* Ti-Ir-Rh compound Ti2Ir13Rh (#8), closely spaced dopants: r2SCAN meta-GGA shortest distance between the two Rh atoms 2.723 Å
* Ga8RhSe7 (Pm), middle pair: r2SCAN+D3(BJ) shortest distance between the two Rh atoms 3.744 Å